First-principles data

crystal & space group & system & method & remark & result \\
\hline
KLi2SbS4 & I-42m & +4.5% shear strain between [110] and [001] & r²SCAN & - & energy relative to the unstrained cell 2.457 meV/atom; shear stress 0.725 GPa \\
bromellite (beryllium oxide) & - & +5.4% shear, axes [0001] and [1-100] & Tersoff (force field) & - & energy relative to the unstrained cell 10.97 meV/atom; shear stress 8.692 GPa \\
HgCdC4N4S4 & I-4 & -1.5% uniaxial strain along [100] & PBEsol & doubtful: the cell isn't fully relaxed & energy relative to the unstrained cell 0.254 meV/atom; uniaxial stress, positive in tension -0.233 GPa \\
Al$_{2}$AsInP$_{2}$ & No. 156 & biaxially strained by +1.5% in the (10-10) plane & PET-MAD-S 1.6 (machine-learned potential) & - & energy relative to the unstrained cell 4.471 meV/atom; mean in-plane stress, positive in tension 2.038 GPa \\
Cd$_{2}$GeSe$_{4}$ & No. 121 & biaxially strained by +0.8% in the (001) plane & LDA & - & energy relative to the unstrained cell 0.214 meV/atom; mean in-plane stress, positive in tension 0.205 GPa \\
AlB$_{2}$P$_{3}$ & No. 156 & uniaxial strain ε = -0.75% along [0001] & OFR2 & - & energy relative to the unstrained cell 0.831 meV/atom; uniaxial stress, positive in tension -2.299 GPa \\
In2BiSbSe4 & P2/m & +0.8% biaxial strain in the (001) plane & r²SCAN & - & energy relative to the unstrained cell 0.727 meV/atom; mean in-plane stress, positive in tension 0.520 GPa \\
MnNi$_{7}$ & No. 225 & biaxially strained by -1.5% in the (001) plane & MACE-MPA-0 (machine-learned potential) & - & energy relative to the unstrained cell 4.418 meV/atom; mean in-plane stress, positive in tension -4.406 GPa \\
FGeLaN$_{2}$ & No. 63 & uniaxial strain ε = -2.4% along [100] & PBEsol+D3 & - & energy relative to the unstrained cell 3.303 meV/atom; uniaxial stress, positive in tension -2.939 GPa \\
AsB$_{2}$Sb & No. 160 & uniaxial strain ε = -1.5% along [1-100] & r²SCAN & - & energy relative to the unstrained cell 2.904 meV/atom; uniaxial stress, positive in tension -3.869 GPa \\
AgCsPo & No. 129 & +3% biaxial strain in (001), no Poisson relaxation & PBEsol & - & energy relative to the unstrained cell 7.865 meV/atom; mean in-plane stress, positive in tension 1.109 GPa \\
ordered In$_{0.25}$Ga$_{0.5}$Al$_{0.25}$As & No. 25 & biaxially strained by -1.6% in the (001) plane & PBEsol & - & energy relative to the unstrained cell 3.994 meV/atom; mean in-plane stress, positive in tension -1.700 GPa \\
NiPd$_{2}$ & No. 139 & uniaxial strain ε = +1% along [001] & SevenNet-l3i5 (machine-learned potential) & doubtful: it relaxed to a cell whose proportions differ from the given one's by over 8% & energy relative to the unstrained cell 0.313 meV/atom; uniaxial stress, positive in tension 0.707 GPa \\
Al$_{2}$As$_{3}$Ga & No. 119 & uniaxial strain ε = -2% along [001] & GFN1-xTB (tight binding) & - & energy relative to the unstrained cell 1.275 meV/atom; uniaxial stress, positive in tension -0.889 GPa \\
chalcopyrite-type zinc tin antimonide & - & biaxially strained by +0.75% in the (110) plane & PBEsol & - & energy relative to the unstrained cell 0.937 meV/atom; mean in-plane stress, positive in tension 0.674 GPa \\
InGaAlP3 & P3m1 & +1.5% biaxial strain in the (0001) plane & PET-OMAD-S (machine-learned potential) & - & energy relative to the unstrained cell 4.643 meV/atom; mean in-plane stress, positive in tension 2.244 GPa \\
ordered CuScS$_{0.5}$Te$_{1.5}$ & No. 5 & +1.5% biaxial strain in (100), no Poisson relaxation & LDA & - & energy relative to the unstrained cell 4.183 meV/atom; mean in-plane stress, positive in tension 1.981 GPa \\
Ba$_{4}$OP$_{2}$ & No. 64 & biaxially strained by -0.5% in the (001) plane & PET-MAD-S 1.6 (machine-learned potential) & - & energy relative to the unstrained cell 0.276 meV/atom; mean in-plane stress, positive in tension -0.290 GPa \\
YAP (yttrium orthoaluminate) & - & uniaxial strain ε = +1.2% along [100] & r2SCAN+D3(BJ) & - & energy relative to the unstrained cell 1.116 meV/atom; uniaxial stress, positive in tension 2.945 GPa \\
phosphonium bromide & No. 129 & +4.5% shear, axes [100] and [001] & LDA & - & energy relative to the unstrained cell 1.627 meV/atom; shear stress 1.020 GPa \\
SnSi3 & P-6m2 & +1% uniaxial strain along [0001], other dimensions held & PET-OMat-S (machine-learned potential) & - & energy relative to the unstrained cell 1.041 meV/atom; uniaxial stress, positive in tension 1.417 GPa \\
AlPS3Se & P1 & -0.8% biaxial strain in the (001) plane & r²SCAN & - & energy relative to the unstrained cell 0.212 meV/atom; mean in-plane stress, positive in tension -0.176 GPa \\
Co$_{2}$ScSn & No. 225 & biaxially strained by -1.5% in the (001) plane & PET-OMat-S (machine-learned potential) & - & energy relative to the unstrained cell 4.999 meV/atom; mean in-plane stress, positive in tension -3.517 GPa \\
Al$_{2}$NP & No. 156 & +1% biaxial strain in (0001), no Poisson relaxation & BLYP & - & energy relative to the unstrained cell 2.284 meV/atom; mean in-plane stress, positive in tension 2.231 GPa \\